First-principles data

With DFT (LDA), we obtain for a (100)-oriented surface of Cd5S3Se2 (#71) (3.9 Å film) (remark: doubtful: it includes the strain energy of another functional's geometry) an E_surf of 0.53 J/m^2.

Calculations on a (001)-oriented surface of NbRhNi2 (#59) (9.2 Å film) with SevenNet-l3i5 (machine-learned potential) yield an E_surf of 2.21 J/m^2.

Calculations on a (010)-oriented surface of Sr2Bi2O2S3 (#12) (7.9 Å film) with MACE-MPA-0 (machine-learned potential) yield an E_surf of 0.48 J/m^2.

Calculations on a (11-20)-oriented surface of TaVN (#156) (6.0 Å film) with r2SCAN+SOC (remark: doubtful: it includes the strain energy of another functional's geometry) yield an E_surf of 2.97 J/m^2.

Calculations on a (010)-oriented surface of AgCu5 (#65) (21.9 Å film) with r2SCAN+SOC (remark: doubtful: it includes the strain energy of another functional's geometry) yield an E_surf of 1.78 J/m^2.

With r2SCAN+SOC, we obtain for the (010) surface of Au4Al (Cmmm) (14.6 Å film) an E_surf of 1.07 J/m^2.

Calculations on a (001)-oriented surface of MoCoGe (#62) (13.9 Å film) with DFT-r2SCAN yield an E_surf of 2.38 J/m^2.

With MACE-MPA-0 (machine-learned potential), we obtain for a (11-20)-oriented surface of La6NbO12 (#148) (10.2 Å film) an E_surf of 0.93 J/m^2.